Computed values

r2SCAN run on Eu4Bi2O [I4/mmm] (remark: doubtful: it includes the strain energy of another functional's geometry) finished: formation energy = -1.71 eV/atom
LDA run on rhombohedral Sc2Os3Co [R-3m] finished: magnetic moment per atom = 0.00 μB/atom
LDA run on tetragonal Zr2Ti2Mn3Rh [P4mm], 2/2 SL (remark: doubtful: the result may owe much to the strain of another method's geometry) finished: magnetic moment per atom = 0.44 μB/atom
r2SCAN run on monoclinic SrNiPtGe [P2/m], 1/1 SL finished: cell volume per atom = 20.8 Å3/atom